First-principles data

- Ta2MoPd (P4/mmm), W substituting for Mo, 1 in 8: r2SCAN meta-GGA substitution energy 0.26 eV
- V10Si6C (P-31m), Nb substituting for V (site 3 of 3), 1 in 20: r²SCAN+SOC substitution energy -0.18 eV
- S2 Se2 Sn1 Zr1 (P-3m1, No. 164), Sb on the Sn site, 1 out of 4: r²SCAN+D3(BJ) substitution energy 1.19 eV
- Ir7 Ti1 (Fm-3m, No. 225), Ni on the Ir site (next to 10 Ir and 2 Ti), 1 out of 28: GGA-PBEsol substitution energy 0.23 eV
- RuBi2O6 (C2/m), S substituting for Bi (8-fold site), 1 in 8: r2SCAN meta-GGA substitution energy 1.31 eV
- Bi1 Hf1 Zr1 (Pnma, No. 62), Pb on the Bi site, 1 out of 8: r²SCAN+SOC (remark: doubtful: it includes the strain energy of another functional's geometry) substitution energy 0.23 eV
- CsNaSe (P4/nmm), Cd substituting for Na, 1 in 8: BLYP (remark: doubtful: it includes the strain energy of another functional's geometry) substitution energy 1.83 eV
- Mn5Si3-type Y5Si3, Ir on the Si site, 1 out of 12: OFR2 (remark: doubtful: it includes the strain energy of another functional's geometry) substitution energy 0.43 eV